Computed values

Formula & Symmetry & Method & Remark & Mean electron mass [electron masses] \\
\hline
Al4 Pb1 S1 Sb4 & No. 160 & WC & - & 0.45 \\
Al5As4Sb & I-4 & SCAN & doubtful & 0.32 \\
H1 S1 Se1 Y1 & No. 6 & r2SCAN+D3(BJ) & - & 1.15 \\
PbB2HfSe6 & R-3 & LDA & - & 0.30 \\
Au2 Ge1 Hg1 S2 Se2 & No. 5 & PBEsol & - & 0.29 \\
Cs1 I2 K2 O1 Rb1 & No. 107 & LDA & - & 0.31 \\
Ba1 H1 Li1 S1 & No. 129 & HSE06 & - & 0.42 \\
Mg4 S5 Zn1 & No. 87 & PBEsol & - & 0.39 \\
Pt4 S7 Te1 & No. 160 & PBEsol & - & 0.35 \\
Ge3 O6 Sn1 & No. 148 & r²SCAN & doubtful & 0.28 \\
LiAgAl2Se3Te & P1 & PBEsol+D3(BJ) & - & 0.18 \\
HgGaAlTe2Se2 & C2 & r²SCAN & doubtful & 0.17 \\
YAuTe2 & R-3m & PBEsol & - & 0.25 \\
Ag2 Cd1 S4 Zr1 & No. 121 & MN15-L & - & 0.90 \\
Cs1 Rb1 Sc2 Te4 & No. 187 & r²SCAN & - & 0.64 \\
B1 Li2 N2 Na1 & No. 139 & r²SCAN & - & 0.51 \\